{"formula": "Ag3PtCa6", "sg": "P2_1/m, no. 11", "xc": "DFT (r2SCAN)", "Ca 3d projected DOS at the Fermi level (states/eV per Ca atom)": 0.47, "Pt 5d projected DOS at the Fermi level (states/eV per Pt atom)": 0.099, "Ag 4d projected DOS at the Fermi level (states/eV per Ag atom)": 0.024}